Simulation summary

Rb2MgCdCl6 [R-3m] was studied in r2SCAN+rVV10 shifted to the HSE06 gap, where its refractive index n (λ → ∞) equals 1.69, its electronic contribution to the dielectric constant equals 2.87, its n at 589 nm equals 1.72, its birefringence Δn at long wavelengths equals 0.008, its Δn(589 nm) equals 0.008 and its Abbe value equals 45. K3Er2TmO6 [C2/m] was studied in r2SCAN shifted to the HSE06 gap, where its refractive index n (λ → ∞) equals 1.80, its electronic contribution to the dielectric constant equals 3.24, its n at 589 nm equals 1.83, its birefringence Δn at long wavelengths equals 0.066, its Δn(589 nm) equals 0.071 and its Abbe value equals 44. Within r2SCAN+rVV10 shifted to the HSE06 gap, C16H12Mn3N2O16 [P-1] is found to have a refractive index n (λ → ∞) of 1.77, an electronic contribution to the dielectric constant of 3.13, a n at 589 nm of 1.82, a birefringence Δn at long wavelengths of 0.273, a Δn(589 nm) of 0.316 and a lowest photon energy with direct absorption coefficient α_dir ≥ 1 μm⁻¹ of 2.67 eV. Mg3V4(PO4)6 [P-1] was studied in r2SCAN+U shifted to the HSE06 gap, where its refractive index n (λ → ∞) equals 1.74, its electronic contribution to the dielectric constant equals 3.04, its n at 589 nm equals 1.77, its birefringence Δn at long wavelengths equals 0.040, its Δn(589 nm) equals 0.046 and its Abbe value equals 37. La2CoTi3O10 [I-4m2] was studied in r2SCAN+U shifted to the HSE06 gap, where its refractive index n (λ → ∞) equals 2.21, its electronic contribution to the dielectric constant equals 4.87, its n at 589 nm equals 2.28, its birefringence Δn at long wavelengths equals 0.017, its Δn(589 nm) equals 0.014 and its Abbe value equals 23. CaLaFeO4 [I4mm] was studied in r2SCAN+U shifted to the HSE06 gap, where its refractive index n (λ → ∞) equals 2.10, its electronic contribution to the dielectric constant equals 4.40, its n at 589 nm equals 2.16, its birefringence Δn at long wavelengths equals 0.001, its Δn(589 nm) equals 0.010 and its Abbe value equals 23. C5H6N3NaO7 [P21/m] was studied in r2SCAN+rVV10 shifted to the HSE06 gap, where its refractive index n (λ → ∞) equals 1.79, its electronic contribution to the dielectric constant equals 3.21, its n at 589 nm equals 1.87, its birefringence Δn at long wavelengths equals 0.498, its Δn(589 nm) equals 0.599 and its Abbe value equals 12. C8H10N14O4 [P-1] was studied in r2SCAN+rVV10 shifted to the HSE06 gap, where its refractive index n (λ → ∞) equals 1.82, its electronic contribution to the dielectric constant equals 3.33, its n at 589 nm equals 1.90, its birefringence Δn at long wavelengths equals 0.459, its Δn(589 nm) equals 0.571 and its Abbe value equals 11. Within r2SCAN+U shifted to the HSE06 gap, Fe6O5F7 [C2] is found to have a refractive index n (λ → ∞) of 2.01, an electronic contribution to the dielectric constant of 4.04, a n at 589 nm of 2.08, a birefringence Δn at long wavelengths of 0.254, a Δn(589 nm) of 0.294 and a lowest photon energy with direct absorption coefficient α_dir ≥ 1 μm⁻¹ of 1.66 eV. Ra2CdNpO6 [Fm-3m] was studied in r2SCAN shifted to the HSE06 gap, where its refractive index n (λ → ∞) equals 2.09, its electronic contribution to the dielectric constant equals 4.37, its n at 589 nm equals 2.15, its Abbe value equals 26, its lowest photon energy with direct absorption coefficient α_dir ≥ 1 μm⁻¹ equals 4.14 eV and its calculated offset of the absorption onset above the band gap equals 0.45 eV. K3ReO4 [I-42m] was studied in r2SCAN shifted to the HSE06 gap, where its refractive index n (λ → ∞) equals 1.84, its electronic contribution to the dielectric constant equals 3.38, its n at 589 nm equals 1.89, its birefringence Δn at long wavelengths equals 0.125, its Δn(589 nm) equals 0.133 and its Abbe value equals 21. Within r2SCAN+rVV10 shifted to the HSE06 gap, K2Pu2HfSe6 [C2/m] is found to have a refractive index n (λ → ∞) of 2.35, an electronic contribution to the dielectric constant of 5.50, a n at 589 nm of 2.57, a birefringence Δn at long wavelengths of 0.321, a Δn(589 nm) of 0.529 and a lowest photon energy with direct absorption coefficient α_dir ≥ 1 μm⁻¹ of 2.29 eV. Within r2SCAN+rVV10 shifted to the HSE06 gap, CsK2Ca2Cl7 [I4/mmm] is found to have a refractive index n (λ → ∞) of 1.61, an electronic contribution to the dielectric constant of 2.59, a n at 589 nm of 1.63, a birefringence Δn at long wavelengths of 0.004, a Δn(589 nm) of 0.004 and an Abbe value of 46. Rb2LaNpO6 [Fm-3m] was studied in r2SCAN shifted to the HSE06 gap, where its refractive index n (λ → ∞) equals 2.01, its electronic contribution to the dielectric constant equals 4.03, its n at 589 nm equals 2.07, its Abbe value equals 20, its lowest photon energy with direct absorption coefficient α_dir ≥ 1 μm⁻¹ equals 4.07 eV and its calculated offset of the absorption onset above the band gap equals 0.97 eV. KHfH2Cl8 [P-1] was studied in r2SCAN+rVV10 shifted to the HSE06 gap, where its refractive index n (λ → ∞) equals 1.80, its electronic contribution to the dielectric constant equals 3.23, its n at 589 nm equals 2.10, its birefringence Δn at long wavelengths equals 0.318, its Δn(589 nm) equals 0.977 and its lowest photon energy with direct absorption coefficient α_dir ≥ 1 μm⁻¹ equals 2.00 eV. Within r2SCAN shifted to the HSE06 gap, Hf2Pd2AlBi [I-42d] is found to have a refractive index n (λ → ∞) of 4.41, an electronic contribution to the dielectric constant of 19.5, a n at 589 nm of 5.16, a birefringence Δn at long wavelengths of 0.045, a Δn(589 nm) of 0.507 and a lowest photon energy with direct absorption coefficient α_dir ≥ 1 μm⁻¹ of 1.02 eV. AuO [C2/m] was studied in r2SCAN+rVV10 shifted to the HSE06 gap, where its refractive index n (λ → ∞) equals 3.31, its electronic contribution to the dielectric constant equals 10.9, its n at 589 nm equals 2.61, its birefringence Δn at long wavelengths equals 1.623, its Δn(589 nm) equals 1.438 and its lowest photon energy with direct absorption coefficient α_dir ≥ 1 μm⁻¹ equals 1.35 eV. Within r2SCAN+U shifted to the HSE06 gap, Rb3MoF7 [Cm] is found to have a refractive index n (λ → ∞) of 1.52, an electronic contribution to the dielectric constant of 2.30, a n at 589 nm of 1.53, a birefringence Δn at long wavelengths of 0.031, a Δn(589 nm) of 0.034 and an Abbe value of 61. Within r2SCAN shifted to the HSE06 gap, Ho3Cu3Sb4 [I-43d] (remark: 4f levels left out) is found to have a refractive index n (λ → ∞) of 4.60, an electronic contribution to the dielectric constant of 21.1, a n at 589 nm of 5.12, a lowest photon energy with direct absorption coefficient α_dir ≥ 1 μm⁻¹ of 0.85 eV, a calculated offset of the absorption onset above the band gap of 0.22 eV and a lowest photon energy with direct absorption coefficient α_dir ≥ 10 μm⁻¹ of 1.43 eV. β-NaFeO2-type ZnGeN2 was studied in r2SCAN shifted to the HSE06 gap, where its refractive index n (λ → ∞) equals 2.24, its electronic contribution to the dielectric constant equals 5.01, its n at 589 nm equals 2.31, its birefringence Δn at long wavelengths equals 0.020, its Δn(589 nm) equals 0.023 and its Abbe value equals 23. As measured, ZnGeN2 (Pna21) has a refractive index of 2.46 (film, at 632.8 nm, along c, ellipsometry). CsNa2TlCl6 [R3] was studied in r2SCAN+rVV10 shifted to the HSE06 gap, where its refractive index n (λ → ∞) equals 1.76, its electronic contribution to the dielectric constant equals 3.09, its n at 589 nm equals 1.81, its birefringence Δn at long wavelengths equals 0.003, its Δn(589 nm) equals 0.003 and its Abbe value equals 18. Within r2SCAN+rVV10 shifted to the HSE06 gap, Cs2KAu3Bi2 [R-3m] is found to have a refractive index n (λ → ∞) of 3.08, an electronic contribution to the dielectric constant of 9.46, a n at 589 nm of 4.55, a birefringence Δn at long wavelengths of 0.185, a Δn(589 nm) of 0.029 and a lowest photon energy with direct absorption coefficient α_dir ≥ 1 μm⁻¹ of 1.86 eV. Within r2SCAN+rVV10 shifted to the HSE06 gap, CsBaTaS4 [P21/m] is found to have a refractive index n (λ → ∞) of 2.11, an electronic contribution to the dielectric constant of 4.46, a n at 589 nm of 2.21, a birefringence Δn at long wavelengths of 0.056, a Δn(589 nm) of 0.068 and an Abbe value of 15. NaLiThF6 [P42nm] was studied in r2SCAN shifted to the HSE06 gap, where its refractive index n (λ → ∞) equals 1.45, its electronic contribution to the dielectric constant equals 2.10, its n at 589 nm equals 1.46, its birefringence Δn at long wavelengths equals 0.024, its Δn(589 nm) equals 0.025 and its Abbe value equals 88. TaAsO4 [C2/m] was studied in r2SCAN+rVV10 shifted to the HSE06 gap, where its refractive index n (λ → ∞) equals 2.03, its electronic contribution to the dielectric constant equals 4.14, its n at 589 nm equals 2.08, its birefringence Δn at long wavelengths equals 0.195, its Δn(589 nm) equals 0.213 and its Abbe value equals 29. Within r2SCAN shifted to the HSE06 gap, RaGe6N8 [Imm2] is found to have a refractive index n (λ → ∞) of 2.19, an electronic contribution to the dielectric constant of 4.81, a n at 589 nm of 2.26, a birefringence Δn at long wavelengths of 0.049, a Δn(589 nm) of 0.062 and an Abbe value of 27. C24H36F3NO2 [P1] was studied in r2SCAN+rVV10 shifted to the HSE06 gap, where its refractive index n (λ → ∞) equals 1.61, its electronic contribution to the dielectric constant equals 2.59, its n at 589 nm equals 1.63, its birefringence Δn at long wavelengths equals 0.090, its Δn(589 nm) equals 0.099 and its Abbe value equals 49. Within r2SCAN+rVV10 shifted to the HSE06 gap, Cs3RbAu2As2 [Pm] is found to have a refractive index n (λ → ∞) of 2.63, an electronic contribution to the dielectric constant of 6.92, a n at 589 nm of 3.33, a birefringence Δn at long wavelengths of 0.457, a Δn(589 nm) of 1.165 and a lowest photon energy with direct absorption coefficient α_dir ≥ 1 μm⁻¹ of 1.62 eV. MnTe [Pnma] was studied in r2SCAN+rVV10 shifted to the HSE06 gap, where its refractive index n (λ → ∞) equals 2.59, its electronic contribution to the dielectric constant equals 6.70, its n at 589 nm equals 2.84, its birefringence Δn at long wavelengths equals 0.060, its Δn(589 nm) equals 0.100 and its Abbe value equals 7.3. When MnTe (P63/mmc) is measured, the refractive index is 3.26 (at 589 nm). When MnTe (hexagonal, P63/mmc) is measured, the electronic permittivity is 11.5 (single crystal, 300 K, unpolarised light, Kramers-Kronig of IR reflectance). LaAlTe2 [Pm] was studied in r2SCAN+rVV10 shifted to the HSE06 gap, where its refractive index n (λ → ∞) equals 3.86, its electronic contribution to the dielectric constant equals 14.9, its n at 589 nm equals 4.13, its birefringence Δn at long wavelengths equals 0.832, its Δn(589 nm) equals 1.407 and its lowest photon energy with direct absorption coefficient α_dir ≥ 1 μm⁻¹ equals 0.93 eV. GaSnO2Cl [P21/m] was studied in r2SCAN+rVV10 shifted to the HSE06 gap, where its refractive index n (λ → ∞) equals 1.90, its electronic contribution to the dielectric constant equals 3.62, its n at 589 nm equals 1.96, its birefringence Δn at long wavelengths equals 0.010, its Δn(589 nm) equals 0.022 and its Abbe value equals 23. Within r2SCAN+rVV10 shifted to the HSE06 gap, Ba2P3 [P21/c] is found to have a refractive index n (λ → ∞) of 3.02, an electronic contribution to the dielectric constant of 9.13, a n at 589 nm of 3.81, a birefringence Δn at long wavelengths of 0.186, a Δn(589 nm) of 0.604 and a lowest photon energy with direct absorption coefficient α_dir ≥ 1 μm⁻¹ of 1.72 eV.